Calculated properties

* Sb₂Te₃ (antimony(III) telluride), recoiling Te atom, tetradymite structure, bonded to 6 Sb, 140-atom cell at 0 K, at r2SCAN+rVV10's lattice, kicked along [0.66 -1 0.34 -0.02], 48° from pointing at a bonded neighbour, on a line that passes 0.9 Å from the Te atom 4.2 Å ahead, one trajectory after a recoil of 15.7 eV: r2SCAN molecular dynamics displacement of the primary knock-on atom from its lattice site at 883.52 fs 3.07 Å, displacement of the primary knock-on atom from its lattice site at 1326.02 fs 3.58 Å
* HfO₂ (hafnia), recoiling O atom, monoclinic baddeleyite structure, axes a < b < c, β = 99°, bonded to 4 Hf, 192-atom cell at 0 K, kicked about 3° off the line of one of its bonds, away from that neighbour, 43° from pointing at a bonded neighbour, 129° from the c axis, on a line that passes 0.9 Å from the O atom 3.7 Å ahead, one trajectory after a recoil of 35.7 eV: r2SCAN molecular dynamics displacement of the primary knock-on atom from its lattice site at 27.46 fs 4.52 Å, displacement of the primary knock-on atom from its lattice site at 42.23 fs 5.15 Å, displacement of the primary knock-on atom from its lattice site at 62.63 fs 4.77 Å, displacement of the primary knock-on atom from its lattice site at 93.58 fs 4.99 Å, displacement of the primary knock-on atom from its lattice site at 140.97 fs 4.58 Å, displacement of the primary knock-on atom from its lattice site at 208.14 fs 5.32 Å